DFT results

When Mo₅Ti₃ (C2, no. 5) is calculated with DFT (PBEsol), the electrical resistivity at 300 K is 19.1 μΩ-cm.

We ran DFT (PBEsol) on La4ZnIn (P4/mmm) (remark: without LO-TO splitting) and found that its highest phonon wavenumber at q = 0 (without LO–TO splitting) is 126 cm^-1.

When Sr3CaCu2 (P4/mmm) is calculated with r2SCAN meta-GGA, the V/N is 33.5 Å^3/atom.

When Ga2AlAs3 (P3m1) (at 1 GPa) is calculated with GFN1-xTB (tight binding), the V/N is 22.8 Å^3/atom.

When Rb₄HCl₂Br (P2/m, no. 10) (+1% uniaxial deformation along [100], cell otherwise fixed) is calculated with HSE06 hybrid DFT, the lowest zone-center optical phonon frequency (negative if imaginary) is 34.96 cm^-1.

When tetragonal InAgSe₂ is calculated with r2SCAN meta-GGA, the lowest zone-center optical phonon frequency (negative if imaginary) is 24.21 cm^-1.

When PdFe₄Ta (F4̄3m, no. 216) is calculated with rev-vdW-DF2, the V/N is 12.5 Å^3/atom.

When AsVO₄ (I4₁/amd, no. 141) is calculated with DFT (PBEsol), the directional harmonic mean hole mass ⟨1/mh*⟩⁻¹ is 0.527 m0.

When La2MgCd (P4/mmm) is calculated with DFT (PBEsol), the density of states within about 0.2 eV of the Fermi energy is 1.096 states/eV per atom, the Fermi velocity averaged over the Fermi surface is 2.920 10⁵ m/s, the isotropic shear modulus μ (Hill approximation) is 19.34 GPa, the Young's modulus (Voigt–Reuss–Hill average) is 50.39 GPa, the single-crystal elastic constant C11 is 52.83 GPa and the single-crystal elastic constant C12 is 38.96 GPa.

We ran r2SCAN+SOC on CdAu₂SiS₄ (I4̄2m, no. 121) and found that its CBM effective mass is 0.11 m0.

We ran GFN1-xTB (tight binding) on 3R-NbS₂ ((0001) biaxial strain, ε = -1%) (remark: doubtful: it relaxed to a cell whose proportions differ from the given one's by over 8%) and found that its V/N is 15.7 Å^3/atom.

When Si₂SeO₃ (C2, no. 5) is calculated with r2SCAN meta-GGA, the ΔHf is -2.33 eV/atom.